{"compound": "m-hafnium(IV) oxide", "system": "Hf monovacancy next to Hf-site Si (VHf–SiHf)", "method": "PBE0", "remark": "Si_Hf–v_Hf can rearrange into a lower defect", "binding energy E_b (Si_Hf^{0} + V_Hf^{3-} -> (Si_Hf-V_Hf)^{3-}, positive means attraction) [eV]": 2.25}